Relaxed structures from a DFT study of Zn on Ir's site at the 1/2⟨110⟩ 60° dislocation in Ir (Fm-3m)

They can include metastable forms and reference structures, such as a clean host or a free molecule. Learned potentials proposed many of the starting structures, and made any amorphous part.

The defect in the dipole's cell (Ir629Zn), relaxed in PBEsol with the first 429 atoms held:
630
Lattice="41.2196 0 -0.6772 1.2199 26.5685 0.7014 0 0 8.1259" pbc="T T T"
Ir 29.19 1.041 -0.292
Ir 24.336 1.26 -0.314
Ir 26.027 3.374 -0.24
Ir 27.737 5.492 -0.171
Ir 22.82 5.698 -0.175
Ir 24.94 7.872 -0.109
Ir 20.484 8.04 -0.073
Ir 26.536 10.019 -0.053
Ir 41.806 18.627 -0.056
Ir 16.011 7.983 0.024
Ir 21.998 10.23 -0.01
Ir 28.119 12.183 -0.007
Ir 23.564 12.403 0.025
Ir 29.71 14.351 0.036
Ir 17.475 10.246 0.074
Ir 19.005 12.484 0.07
Ir 25.146 14.57 0.064
Ir 15.953 14.682 0.139
Ir 20.551 14.695 0.09
Ir 31.289 16.51 0.081
Ir 26.728 16.74 0.107
Ir 22.118 16.889 0.12
Ir 37.31 18.581 0.092
Ir 32.864 18.65 0.14
Ir 12.946 10.178 0.213
Ir 14.444 12.432 0.158
Ir 11.351 14.57 0.23
Ir 28.342 18.902 0.157
Ir 23.715 19.074 0.159
Ir 35.217 20.875 0.216
Ir 30.177 21.048 0.21
Ir 25.382 21.24 0.206
Ir 11.497 7.925 0.259
Ir 9.859 12.287 0.304
Ir 40.238 20.882 0.269
Ir 36.831 23.016 0.337
Ir 31.897 23.159 0.285
Ir 27.056 23.379 0.269
Ir 28.732 25.497 0.338
Ir 23.893 25.694 0.313
Ir 8.376 9.992 0.387
Ir 6.76 14.384 0.36
Ir 3.665 16.476 0.445
Ir 33.594 25.281 0.363
Ir 41.779 23.073 0.463
Ir 7.292 1.122 0.678
Ir 8.803 3.365 0.669
Ir 10.305 5.602 0.677
Ir 12.145 1.304 0.775
Ir 17.028 1.386 0.948
Ir 13.699 3.519 0.879
Ir 21.9 1.357 1.022
Ir 18.641 3.585 1.041
Ir 26.766 1.15 1.052
Ir 28.447 3.265 1.122
Ir 23.597 3.489 1.104
Ir 15.245 5.711 1.092
Ir 25.317 5.599 1.183
Ir 20.22 5.746 1.175
Ir 27.206 7.746 1.238
Ir 18.258 8.008 1.315
Ir 22.705 7.995 1.259
Ir 24.265 10.141 1.319
Ir 3.972 20.985 1.343
Ir 19.733 10.259 1.379
Ir 25.842 12.299 1.363
Ir 21.284 12.469 1.398
Ir 27.432 14.466 1.405
Ir 22.851 14.649 1.43
Ir 39.549 18.618 1.397
Ir 5.482 23.209 1.39
Ir 6.988 25.452 1.382
Ir 13.752 7.978 1.495
Ir 15.216 10.219 1.49
Ir 16.726 12.467 1.462
Ir 13.652 14.636 1.533
Ir 18.251 14.704 1.465
Ir 29.015 16.632 1.451
Ir 24.428 16.827 1.468
Ir 15.171 16.891 1.512
Ir 19.802 16.921 1.481
Ir 35.088 18.574 1.476
Ir 30.62 18.785 1.506
Ir 12.038 19.034 1.535
Ir 26.037 19 1.513
Ir 16.707 19.131 1.51
Ir 21.382 19.122 1.511
Ir 8.789 21.141 1.481
Ir 13.537 21.285 1.504
Ir 18.272 21.353 1.531
Ir 10.291 23.387 1.456
Ir 15.081 23.522 1.514
Ir 11.82 25.629 1.454
Ir 12.154 12.372 1.579
Ir 9.054 14.484 1.645
Ir 10.546 16.768 1.584
Ir 7.398 18.868 1.626
Ir 32.638 20.94 1.566
Ir 37.769 20.859 1.583
Ir 27.77 21.151 1.564
Ir 23.007 21.306 1.554
Ir 29.471 23.274 1.63
Ir 24.653 23.467 1.613
Ir 19.867 23.557 1.579
Ir 16.652 25.742 1.564
Ir 21.483 25.749 1.647
Ir 9.222 7.81 1.74
Ir 10.664 10.097 1.656
Ir 7.565 12.187 1.735
Ir 5.95 16.577 1.71
Ir 39.316 23.04 1.737
Ir 34.341 23.053 1.656
Ir 31.159 25.386 1.703
Ir 26.309 25.604 1.682
Ir 2.84 18.652 1.851
Ir 9.719 1.218 2.072
Ir 11.224 3.461 2.081
Ir 14.583 1.353 2.225
Ir 19.468 1.397 2.347
Ir 16.165 3.555 2.34
Ir 12.782 5.647 2.277
Ir 29.19 1.041 2.416
Ir 24.336 1.26 2.395
Ir 21.138 3.581 2.435
Ir 1.477 20.935 2.418
Ir 26.027 3.374 2.469
Ir 27.737 5.492 2.538
Ir 17.706 5.741 2.507
Ir 22.82 5.698 2.534
Ir 24.94 7.872 2.6
Ir 20.484 8.04 2.636
Ir 16.011 7.983 2.732
Ir 26.536 10.019 2.656
Ir 21.998 10.23 2.698
Ir 28.119 12.183 2.702
Ir 23.564 12.403 2.733
Ir 29.71 14.351 2.745
Ir 41.806 18.627 2.653
Ir 3.046 23.114 2.665
Ir 17.475 10.246 2.783
Ir 19.005 12.484 2.778
Ir 25.146 14.57 2.772
Ir 15.953 14.682 2.848
Ir 20.551 14.695 2.799
Ir 31.289 16.51 2.79
Ir 26.728 16.74 2.816
Ir 17.486 16.921 2.847
Ir 22.118 16.889 2.828
Ir 37.31 18.581 2.8
Ir 32.864 18.65 2.849
Ir 6.395 21.055 2.807
Ir 11.166 21.22 2.848
Ir 7.888 23.301 2.78
Ir 12.688 23.464 2.837
Ir 9.407 25.544 2.772
Ir 12.946 10.178 2.922
Ir 14.444 12.432 2.867
Ir 11.351 14.57 2.938
Ir 12.857 16.839 2.896
Ir 28.342 18.902 2.866
Ir 9.711 18.96 2.923
Ir 14.371 19.093 2.871
Ir 19.045 19.142 2.863
Ir 23.715 19.074 2.867
Ir 35.217 20.875 2.925
Ir 30.177 21.048 2.919
Ir 25.382 21.24 2.915
Ir 15.905 21.333 2.87
Ir 20.639 21.343 2.898
Ir 17.475 23.554 2.904
Ir 14.233 25.7 2.857
Ir 11.497 7.925 2.968
Ir 9.859 12.287 3.013
Ir 8.244 16.68 2.993
Ir 40.238 20.882 2.977
Ir 36.831 23.016 3.045
Ir 31.897 23.159 2.993
Ir 27.056 23.379 2.977
Ir 22.258 23.529 2.953
Ir 28.732 25.497 3.046
Ir 23.893 25.694 3.022
Ir 19.07 25.762 2.969
Ir 8.376 9.992 3.096
Ir 6.76 14.384 3.069
Ir 5.106 18.754 3.079
Ir 33.594 25.281 3.072
Ir 3.665 16.476 3.154
Ir 41.779 23.073 3.171
Ir 7.292 1.122 3.386
Ir 8.803 3.365 3.377
Ir 10.305 5.602 3.386
Ir 12.145 1.304 3.484
Ir 13.699 3.519 3.587
Ir 17.028 1.386 3.657
Ir 21.9 1.357 3.731
Ir 18.641 3.585 3.749
Ir 26.766 1.15 3.761
Ir 28.447 3.265 3.831
Ir 23.597 3.489 3.813
Ir 15.245 5.711 3.801
Ir 25.317 5.599 3.892
Ir 20.22 5.746 3.883
Ir 27.206 7.746 3.947
Ir 18.258 8.008 4.023
Ir 22.705 7.995 3.968
Ir 24.265 10.141 4.028
Ir 19.733 10.259 4.088
Ir 25.842 12.299 4.071
Ir 21.284 12.469 4.106
Ir 27.432 14.466 4.114
Ir 22.851 14.649 4.139
Ir 39.549 18.618 4.106
Ir 3.972 20.985 4.051
Ir 5.482 23.209 4.098
Ir 6.988 25.452 4.091
Ir 13.752 7.978 4.203
Ir 15.216 10.219 4.199
Ir 16.726 12.467 4.17
Ir 13.652 14.636 4.241
Ir 18.251 14.704 4.174
Ir 29.015 16.632 4.16
Ir 24.428 16.827 4.177
Ir 15.171 16.891 4.221
Ir 19.802 16.921 4.19
Ir 35.088 18.574 4.184
Ir 30.62 18.785 4.215
Ir 12.038 19.034 4.244
Ir 26.037 19 4.222
Ir 16.707 19.132 4.218
Ir 21.382 19.122 4.219
Ir 8.789 21.141 4.19
Ir 13.537 21.285 4.213
Ir 18.272 21.353 4.239
Ir 10.291 23.387 4.164
Ir 15.081 23.522 4.222
Ir 11.82 25.629 4.163
Ir 12.154 12.372 4.288
Ir 10.546 16.768 4.292
Ir 7.398 18.868 4.335
Ir 32.638 20.94 4.275
Ir 37.769 20.859 4.292
Ir 27.77 21.151 4.273
Ir 23.007 21.306 4.263
Ir 29.471 23.274 4.339
Ir 24.653 23.467 4.322
Ir 19.867 23.557 4.287
Ir 16.652 25.742 4.273
Ir 9.222 7.81 4.449
Ir 10.664 10.097 4.365
Ir 7.565 12.187 4.444
Ir 9.054 14.484 4.353
Ir 5.95 16.577 4.419
Ir 39.316 23.04 4.446
Ir 34.341 23.053 4.365
Ir 31.159 25.386 4.411
Ir 26.309 25.604 4.39
Ir 21.483 25.749 4.355
Ir 2.84 18.652 4.56
Ir 9.719 1.218 4.78
Ir 11.224 3.461 4.79
Ir 14.583 1.353 4.933
Ir 16.165 3.555 5.048
Ir 12.782 5.647 4.985
Ir 29.19 1.041 5.125
Ir 24.336 1.26 5.103
Ir 19.468 1.397 5.056
Ir 21.138 3.581 5.144
Ir 1.477 20.935 5.127
Ir 26.027 3.374 5.178
Ir 27.737 5.492 5.246
Ir 17.706 5.741 5.216
Ir 22.82 5.698 5.243
Ir 24.94 7.872 5.308
Ir 20.484 8.04 5.344
Ir 16.011 7.983 5.441
Ir 26.536 10.019 5.365
Ir 21.998 10.23 5.407
Ir 28.119 12.183 5.411
Ir 23.564 12.403 5.442
Ir 41.806 18.627 5.361
Ir 3.046 23.114 5.374
Ir 17.475 10.246 5.492
Ir 19.005 12.484 5.487
Ir 29.71 14.351 5.454
Ir 25.146 14.57 5.481
Ir 20.551 14.695 5.508
Ir 31.289 16.51 5.499
Ir 26.728 16.74 5.525
Ir 22.118 16.889 5.537
Ir 37.31 18.581 5.509
Ir 6.395 21.055 5.516
Ir 7.888 23.301 5.489
Ir 12.688 23.464 5.546
Ir 9.407 25.544 5.481
Ir 12.946 10.178 5.63
Ir 14.444 12.432 5.576
Ir 11.351 14.57 5.647
Ir 15.953 14.682 5.556
Ir 12.857 16.839 5.605
Ir 17.486 16.921 5.556
Ir 32.864 18.65 5.557
Ir 28.342 18.902 5.574
Ir 9.711 18.96 5.631
Ir 14.371 19.093 5.58
Ir 19.045 19.142 5.572
Ir 23.715 19.074 5.576
Ir 35.217 20.875 5.634
Ir 30.177 21.048 5.628
Ir 11.166 21.22 5.557
Ir 25.382 21.24 5.623
Ir 15.905 21.333 5.579
Ir 20.639 21.343 5.607
Ir 17.475 23.554 5.613
Ir 14.233 25.7 5.565
Ir 11.497 7.925 5.676
Ir 9.859 12.287 5.722
Ir 8.244 16.68 5.702
Ir 40.238 20.882 5.686
Ir 31.897 23.159 5.702
Ir 27.056 23.379 5.686
Ir 22.258 23.529 5.662
Ir 23.893 25.694 5.73
Ir 19.07 25.762 5.678
Ir 8.376 9.992 5.804
Ir 6.76 14.384 5.778
Ir 5.106 18.754 5.788
Ir 36.831 23.016 5.754
Ir 33.594 25.281 5.78
Ir 28.732 25.497 5.755
Ir 3.665 16.476 5.862
Ir 41.779 23.073 5.88
Ir 7.292 1.122 6.095
Ir 8.803 3.365 6.086
Ir 10.305 5.602 6.094
Ir 12.145 1.304 6.192
Ir 13.699 3.519 6.296
Ir 17.028 1.386 6.366
Ir 21.9 1.357 6.439
Ir 26.766 1.15 6.47
Ir 28.447 3.265 6.539
Ir 23.597 3.489 6.521
Ir 18.641 3.585 6.458
Ir 15.245 5.711 6.509
Ir 25.317 5.599 6.6
Ir 20.22 5.746 6.592
Ir 27.206 7.746 6.655
Ir 18.258 8.008 6.732
Ir 22.705 7.995 6.677
Ir 24.265 10.141 6.737
Ir 19.733 10.259 6.796
Ir 25.842 12.299 6.78
Ir 21.284 12.469 6.815
Ir 27.432 14.466 6.823
Ir 22.851 14.649 6.848
Ir 39.549 18.618 6.814
Ir 3.972 20.985 6.76
Ir 5.482 23.209 6.807
Ir 6.988 25.452 6.799
Ir 13.752 7.978 6.912
Ir 15.216 10.219 6.908
Ir 16.726 12.467 6.879
Ir 18.251 14.704 6.882
Ir 29.015 16.632 6.869
Ir 24.428 16.827 6.886
Ir 15.171 16.891 6.929
Ir 19.802 16.921 6.899
Ir 35.088 18.574 6.893
Ir 30.62 18.785 6.923
Ir 26.037 19 6.931
Ir 16.707 19.132 6.927
Ir 21.382 19.122 6.928
Ir 8.789 21.141 6.899
Ir 13.537 21.285 6.922
Ir 18.272 21.353 6.948
Ir 10.291 23.387 6.873
Ir 15.081 23.522 6.931
Ir 11.82 25.629 6.871
Ir 12.154 12.372 6.997
Ir 13.652 14.636 6.95
Ir 10.546 16.768 7.001
Ir 7.398 18.868 7.043
Ir 12.038 19.034 6.952
Ir 32.638 20.94 6.983
Ir 37.769 20.859 7.001
Ir 27.77 21.151 6.981
Ir 23.007 21.306 6.971
Ir 29.471 23.274 7.048
Ir 24.653 23.467 7.03
Ir 19.867 23.557 6.996
Ir 16.652 25.742 6.982
Ir 10.664 10.097 7.074
Ir 9.054 14.484 7.062
Ir 5.95 16.577 7.128
Ir 34.341 23.053 7.074
Ir 31.159 25.386 7.12
Ir 26.309 25.604 7.099
Ir 21.483 25.749 7.064
Ir 9.222 7.81 7.158
Ir 7.565 12.187 7.153
Ir 39.316 23.04 7.155
Ir 2.84 18.652 7.269
Ir 9.719 1.218 7.489
Ir 11.224 3.461 7.498
Ir 14.583 1.353 7.642
Ir 12.782 5.647 7.694
Ir 19.468 1.397 7.765
Ir 16.165 3.555 7.757
Ir 1.477 20.935 7.836
Ir 21.138 3.581 7.852
Ir 17.706 5.741 7.925
Ir 3.046 23.114 8.083
Ir 6.395 21.055 8.225
Ir 7.888 23.301 8.198
Ir 9.407 25.544 8.19
Ir 12.857 16.839 8.313
Ir 17.486 16.921 8.265
Ir 9.711 18.96 8.34
Ir 14.371 19.093 8.289
Ir 19.045 19.142 8.28
Ir 11.166 21.22 8.266
Ir 15.905 21.333 8.287
Ir 20.639 21.343 8.316
Ir 12.688 23.464 8.254
Ir 17.475 23.554 8.321
Ir 14.233 25.7 8.274
Ir 8.244 16.68 8.411
Ir 22.258 23.529 8.371
Ir 19.07 25.762 8.387
Ir 5.106 18.754 8.497
Ir 34.026 0.879 -0.261
Ir 38.848 0.855 -0.192
Ir 35.638 3.051 -0.194
Ir 30.854 3.169 -0.223
Ir 32.512 5.323 -0.164
Ir 40.426 3.069 -0.132
Ir 37.238 5.243 -0.143
Ir 34.149 7.498 -0.118
Zn 38.82 7.463 -0.114
Ir 29.502 7.64 -0.12
Ir 35.744 9.686 -0.085
Ir 40.371 9.713 -0.11
Ir 31.115 9.809 -0.072
Ir 37.294 11.901 -0.064
Ir 38.825 14.13 -0.053
Ir 40.341 16.378 -0.073
Ir 32.693 11.983 -0.032
Ir 34.266 14.156 0.004
Ir 35.823 16.353 0.028
Ir 5.27 12.091 0.448
Ir 38.461 25.214 0.425
Ir 2.272 7.551 0.545
Ir 6.921 7.704 0.469
Ir 3.772 9.811 0.504
Ir 2.169 14.204 0.518
Ir 2.462 0.951 0.603
Ir 3.997 3.191 0.607
Ir 0.749 5.31 0.563
Ir 5.504 5.436 0.586
Ir 0.673 11.958 0.553
Ir 36.431 0.844 1.12
Ir 31.609 0.942 1.074
Ir 33.249 3.097 1.144
Ir 38.036 3.049 1.186
Ir 34.88 5.275 1.198
Ir 39.614 5.259 1.227
Ir 30.131 5.397 1.186
Ir 36.48 7.469 1.239
Ir 41.161 7.499 1.234
Ir 31.816 7.557 1.234
Ir 33.423 9.736 1.276
Ir 38.05 9.69 1.263
Ir 28.819 9.905 1.29
Ir 34.993 11.922 1.309
Ir 39.59 11.914 1.266
Ir 30.401 12.074 1.334
Ir 36.545 14.126 1.334
Ir 41.104 14.163 1.257
Ir 38.084 16.354 1.339
Ir 2.13 25.278 1.271
Ir 31.987 14.239 1.376
Ir 33.558 16.403 1.414
Ir 36.025 25.219 1.743
Ir 6.079 9.894 1.807
Ir 4.465 14.288 1.794
Ir 40.906 25.241 1.844
Ir 0.049 0.883 1.904
Ir 1.6 3.121 1.933
Ir 3.128 5.363 1.928
Ir 4.606 7.619 1.871
Ir 1.461 9.747 1.895
Ir 2.974 12.012 1.862
Ir 1.386 16.411 1.887
Ir 4.875 1.032 1.997
Ir 6.399 3.275 1.99
Ir 7.891 5.522 1.959
Ir 34.02 0.874 2.448
Ir 38.846 0.852 2.516
Ir 35.644 3.058 2.514
Ir 30.853 3.169 2.485
Ir 32.508 5.321 2.545
Ir 40.431 3.066 2.575
Ir 37.254 5.264 2.559
Ir 34.145 7.5 2.59
Ir 38.821 7.47 2.597
Ir 29.503 7.641 2.591
Ir 35.737 9.691 2.627
Ir 40.361 9.693 2.592
Ir 31.113 9.81 2.636
Ir 37.291 11.906 2.647
Ir 40.341 16.378 2.635
Ir 32.693 11.983 2.676
Ir 38.826 14.135 2.655
Ir 34.266 14.158 2.712
Ir 35.823 16.351 2.739
Ir 4.558 25.356 2.693
Ir 38.462 25.213 3.134
Ir 6.921 7.705 3.179
Ir 3.775 9.814 3.212
Ir 5.271 12.091 3.157
Ir 2.172 14.211 3.226
Ir 2.464 0.949 3.312
Ir 3.996 3.191 3.314
Ir 0.757 5.304 3.273
Ir 5.506 5.437 3.294
Ir 2.276 7.549 3.251
Ir 0.67 11.951 3.261
Ir 36.432 0.847 3.828
Ir 31.608 0.943 3.783
Ir 33.252 3.098 3.852
Ir 38.035 3.051 3.895
Ir 34.882 5.276 3.908
Ir 39.616 5.266 3.936
Ir 30.13 5.398 3.894
Ir 36.486 7.472 3.947
Ir 41.157 7.494 3.944
Ir 31.833 7.558 3.943
Ir 33.419 9.741 3.985
Ir 38.049 9.681 3.97
Ir 28.819 9.905 3.998
Ir 34.989 11.924 4.018
Ir 39.59 11.911 3.975
Ir 30.401 12.074 4.043
Ir 36.549 14.108 4.042
Ir 41.104 14.159 3.964
Ir 38.083 16.354 4.048
Ir 2.131 25.279 3.981
Ir 31.986 14.239 4.084
Ir 33.557 16.403 4.123
Ir 6.079 9.893 4.516
Ir 4.466 14.287 4.503
Ir 36.026 25.219 4.452
Ir 0.04 0.901 4.611
Ir 1.606 3.119 4.642
Ir 3.133 5.359 4.637
Ir 4.588 7.618 4.581
Ir 1.459 9.745 4.604
Ir 2.971 12.011 4.569
Ir 1.386 16.411 4.596
Ir 40.909 25.24 4.553
Ir 4.875 1.032 4.705
Ir 6.399 3.274 4.699
Ir 7.891 5.521 4.667
Ir 34.02 0.873 5.155
Ir 38.846 0.852 5.226
Ir 35.644 3.058 5.224
Ir 30.854 3.169 5.194
Ir 40.431 3.066 5.287
Ir 32.507 5.32 5.254
Ir 37.254 5.263 5.283
Ir 34.146 7.5 5.301
Ir 38.822 7.467 5.3
Ir 29.503 7.64 5.296
Ir 35.738 9.691 5.331
Ir 40.36 9.693 5.315
Ir 31.113 9.81 5.346
Ir 40.341 16.378 5.343
Ir 37.292 11.905 5.356
Ir 32.693 11.983 5.386
Ir 38.825 14.135 5.365
Ir 34.266 14.158 5.421
Ir 35.824 16.352 5.444
Ir 4.558 25.357 5.401
Ir 38.462 25.213 5.843
Ir 6.92 7.704 5.885
Ir 3.774 9.814 5.921
Ir 5.27 12.091 5.866
Ir 2.172 14.211 5.933
Ir 2.463 0.949 6.021
Ir 3.996 3.191 6.025
Ir 0.757 5.304 5.977
Ir 5.507 5.436 6.003
Ir 2.276 7.549 5.962
Ir 0.67 11.951 5.972
Ir 36.431 0.844 6.535
Ir 31.608 0.942 6.492
Ir 38.035 3.049 6.605
Ir 33.248 3.096 6.559
Ir 34.88 5.274 6.618
Ir 39.616 5.255 6.642
Ir 30.131 5.397 6.603
Ir 36.481 7.467 6.656
Ir 41.163 7.498 6.652
Ir 31.816 7.558 6.652
Ir 33.423 9.736 6.694
Ir 38.052 9.685 6.681
Ir 28.818 9.905 6.707
Ir 34.994 11.923 6.727
Ir 39.59 11.914 6.684
Ir 41.104 14.163 6.672
Ir 2.13 25.278 6.687
Ir 30.401 12.073 6.751
Ir 36.545 14.127 6.753
Ir 31.987 14.239 6.792
Ir 33.557 16.403 6.831
Ir 38.083 16.354 6.756
Ir 6.079 9.895 7.225
Ir 4.466 14.288 7.212
Ir 36.026 25.218 7.16
Ir 0.05 0.884 7.322
Ir 3.128 5.363 7.345
Ir 4.605 7.619 7.289
Ir 1.461 9.747 7.314
Ir 2.973 12.012 7.277
Ir 1.386 16.41 7.305
Ir 40.907 25.241 7.261
Ir 4.875 1.032 7.414
Ir 1.6 3.121 7.35
Ir 6.398 3.275 7.407
Ir 7.891 5.521 7.376
Ir 4.558 25.356 8.11
